Simulation summary

At the LDA (VWN) level, YAgSe2 (space group P-3m1) shows an electron band mass of 0.42 m_0.
At the BEEF-vdW level, Sc3CoIn2 (space group P4/mmm) (biaxially strained by -1.2% in the (110) plane) shows an atomic volume of 20.1 Å^3/atom.
According to r²SCAN+SOC, HgZn3Te4 (space group P3m1) has a theoretical minimum vertical band gap of 0.564 eV.
At the PET-MAD-S 1.6 (machine-learned potential) level, Ba2Li (space group I4/mcm) shows a Voigt–Reuss–Hill shear modulus of 6.57 GPa, a polycrystalline Young's modulus (Hill) of 15.77 GPa, an elastic stiffness coefficient c11 of 15.18 GPa, an elastic stiffness coefficient c12 of 2.72 GPa, an elastic stiffness coefficient c13 of 6.44 GPa and an elastic stiffness coefficient c33 of 18.93 GPa.
According to DFT-r2SCAN, SrTiO3 (space group Pnma) (on the lattice of CaTiO3) has a mean electronic dielectric constant ε∞ of 5.569 and a static refractive index n(0) averaged over directions of 2.360. Experiment gives unstrained SrTiO3 (cubic, Pm-3m) a refractive index of 2.41 (298 K). Experiment gives unstrained SrTiO3 (perovskite, Pm-3m) an electronic permittivity of 5.2.
According to DFT-r2SCAN, PdAu4Sn (space group C2/m) (biaxially strained by +1.5% in the (010) plane) has an atomic volume of 18.0 Å^3/atom.
According to DFT-r2SCAN, CaSn2Sb (space group P4/mmm) (biaxially strained by -3% in the (001) plane) has a theoretical band gap of 0.00 eV.
At the rSCAN level, Hf2ZrRh (space group P4/mmm) shows a D(E) averaged from about 0.2 eV below to about 0.2 eV above EF of 0.907 states/eV per atom.